formula & space group & system & functional & remark & result \\
\hline
Ti6Mo2CuNi3 intermetallic & I4mm & - & EAM (force field) & - & Hill-averaged shear modulus GH 55.22 GPa; Hill Young's modulus EH 145.6 GPa; max. Γ phonon freq. (computed cell) 288.5 cm^-1; ν (Hill average) 0.319; longitudinal sound velocity vl (polycrystalline) 5.622 km s⁻¹; transverse wave speed cT in a polycrystalline solid 2.900 km s⁻¹ \\
α-PbO & P4/nmm & - & DFT-LDA & - & lowest optical phonon frequency at Γ (imaginary shown as negative) 91.03 cm^-1 \\
SrGeF6 & Fm-3m & -2.4% isotropic strain within the (111) plane & rev-vdW-DF2 & - & volume per atom 18.9 Å3/atom \\
Sc3InN2As2 & P3m1 & - & r²SCAN & without LO-TO splitting & ω_max(Γ) 611 cm^-1 \\
CaCu4Zn2 intermetallic & I4/mmm & - & GGA-PBEsol & - & volume per atom 14.3 Å3/atom \\
aluminum vanadium oxide AlVO4 & P2/c & - & r2SCANh & - & computed minimum direct band gap 2.621 eV \\
Al4PAs2Sb & R3m & +2% strain applied along the [0001] axis & DFT-LDA & - & energy difference ΔE with respect to the unstrained lattice 3.676 meV atom⁻¹; applied uniaxial stress (σ > 0 for tension) 2.519 GPa \\
In5N2PAs2 & R3m & +2.4% biaxial strain in the (0001) plane, other dimensions held & GGA-PBEsol & - & lowest optical phonon frequency at Γ (imaginary shown as negative) 33.32 cm^-1 \\